Calculated properties

## orthorhombic Nb4PTe4 [Pbam]
r2SCAN+rVV10 results
rigidity modulus: 19 GPa
elastic modulus: 46 GPa

## hexagonal Sc3Os3Ge2Si [P-62m]
r²SCAN results
bulk elastic modulus: 185 GPa

## MnSnGeO6 [P-31c]
r2SCAN+U results
computed bandgap: 2.33 eV

## orthorhombic LaSiO [Cmcm]
r²SCAN results
cell volume per atom: 20.4 Å³/atom